| Crystal | Symmetry | Functional | Remark | Energy of formation [eV per atom] | measured |
|---|---|---|---|---|---|
| CuAlSTe | I212121 | r2SCAN | - | -0.64 | - |
| Hg$_7$S$_4$Se$_3$ | R3m | PET-OMat-S (machine-learned potential) | - | -0.15 | - |
| BaRuCuGe$_2$ | I$\bar{4}$m2 | r2SCAN | - | -0.39 | - |
| Sr$_3$As$_2$ | P$\bar{3}$m1 | r2SCAN | doubtful: it relaxed to a cell whose proportions differ from the given one's by over 8% | -1.33 | Sr3As2 (phase not stated): formation enthalpy -147.3 kcal/mol, or -1.278 eV/atom (298 K) |
| Cs$_2$LiRhBr$_6$ | P$\bar{3}$m1 | PET-OMAD-S (machine-learned potential) | - | -1.37 | - |
| La$_3$Y$_3$Zn$_3$AlGa$_2$ | Imm2 | vdW-DF | - | -0.45 | - |
| Ba$_2$BiInS$_5$ | Cmc2$_1$ | SG4 | - | -1.25 | - |
| Sc$_5$In | P$\bar{6}$2m | optB86b-vdW | - | -0.14 | - |
| LiAgBiAsO$_6$ | R3 | LDA | doubtful: it includes the strain energy of another functional's geometry | -1.33 | - |
| Y$_4$Se$_3$S | Pm$\bar{3}$m | HSE06 | doubtful: it includes the strain energy of another functional's geometry | -2.00 | - |
| Ge5S2Te3 | Cm | HSE06 | - | -0.08 | - |
| NiAuAg$_2$ | R3m | PET-OMat-S (machine-learned potential) | - | 0.11 | - |
| triclinic AgCuGa2SeSTe2 | P1 | SevenNet-l3i5 (machine-learned potential) | - | -0.37 | - |
| Ta$_2$TiNi$_6$Al$_3$ | Immm | MACE-MPA-0 (machine-learned potential) | - | -0.50 | - |
| InAl$_4$GaN$_6$ | Cm | optB88-vdW | doubtful: it includes the strain energy of another functional's geometry | -1.25 | - |
| Sn3TeSe5 | P3m1 | LDA | doubtful: it includes the strain energy of another functional's geometry | -0.27 | - |
| MgNiAgIn | F$\bar{4}$3m | AM05 | - | -0.15 | - |
| YRuZnSi$_2$ | I$\bar{4}$m2 | AM05 | - | -0.65 | - |
| CaGa$_2$As$_2$O$_7$ | R32 | MACE-MPA-0 (machine-learned potential) | - | -1.97 | - |
| Cs$_2$SiP$_2$ | Ibam | vdW-DF-C09 | doubtful: it includes the strain energy of another functional's geometry | -0.62 | - |
| CdHg$_5$Te$_6$ | P31m | HSE06 | - | -0.32 | - |
| Zr$_2$Fe$_2$Al | Immm | SevenNet-l3i5 (machine-learned potential) | - | -0.43 | - |
| Ca$_3$YLu$_2$Ni$_6$ | Cmmm | vdW-DF-cx | doubtful: it includes the strain energy of another functional's geometry | -0.16 | - |
| Sn$_2$GeSiO$_8$ | Cmmm | PBEsol | - | -1.91 | - |